Calculated properties

When aqueous [Ni(C5H7NO4)(H2O)3] (octahedral, triplet, ligand bound by 1 amine N and 2 carboxyl O; ligand, in any protonation state: L-glutamate) is calculated with B3LYP-D4/C-PCM with 12 explicit outer waters, the mean bond length from Ni to the ligand's carboxyl O is 2.076 Å, the mean bond length from Ni to the ligand's amine N is 2.075 Å, the mean bond length from Ni to water is 2.129 Å, the number of hydrogen bonds donated to the outer waters is 6 and the number of hydrogen bonds accepted from the outer waters is 8.
When the [Ni(C₇H₅O₂)(H₂O)₅]⁺ cation in water (octahedral, triplet, ligand bound by 1 carboxyl O; ligand, in any protonation state: benzoate) is calculated with B3LYP-D4/C-PCM with 12 explicit outer waters, the mean bond length from Ni to the ligand's carboxyl O is 2.074 Å, the mean bond length from Ni to water is 2.106 Å, the number of hydrogen bonds donated to the outer waters is 9 and the number of hydrogen bonds accepted from the outer waters is 5.
We ran B3LYP-D4/C-PCM with 12 explicit outer waters on aqueous [Ni(C2H4NO2)2(H2O)2] (octahedral, triplet, ligand bound by 2 amine N and 2 carboxyl O; ligand, in any protonation state: glycinate) and found that its mean bond length from Ni to the ligand's carboxyl O is 2.087 Å, its mean bond length from Ni to the ligand's amine N is 2.091 Å, its mean bond length from Ni to water is 2.152 Å, its number of hydrogen bonds donated to the outer waters is 6 and its number of hydrogen bonds accepted from the outer waters is 6.
When [Ni(C₄H₄O₅)(H₂O)₅] in aqueous solution (octahedral, triplet, ligand bound by 1 carboxyl O, protonated at alcohol O; ligand, in any protonation state: L-malate) is calculated with B3LYP-D4/C-PCM with 12 explicit outer waters, the mean bond length from Ni to the ligand's carboxyl O is 2.031 Å, the mean bond length from Ni to water is 2.104 Å, the number of hydrogen bonds donated to the outer waters is 7 and the number of hydrogen bonds accepted from the outer waters is 8.
When [Ni(C₇H₄O₃)(H₂O)₄] in aqueous solution (octahedral, triplet, ligand bound by 1 carboxyl O and 1 phenolic O; ligand, in any protonation state: salicylate) is calculated with B3LYP-D4/C-PCM with 12 explicit outer waters, the mean bond length from Ni to the ligand's carboxyl O is 2.026 Å, the mean bond length from Ni to the ligand's phenolic O is 2.036 Å, the mean bond length from Ni to water is 2.131 Å, the number of hydrogen bonds donated to the outer waters is 8 and the number of hydrogen bonds accepted from the outer waters is 8.
When [Ni(C₄H₄O₆)(H₂O)₅] in aqueous solution (octahedral, triplet, ligand bound by 1 carboxyl O, protonated at alcohol O ×2; ligand, in any protonation state: L-tartrate) is calculated with B3LYP-D4/C-PCM with 12 explicit outer waters, the mean bond length from Ni to the ligand's carboxyl O is 2.070 Å, the mean bond length from Ni to water is 2.097 Å, the number of hydrogen bonds donated to the outer waters is 7 and the number of hydrogen bonds accepted from the outer waters is 5.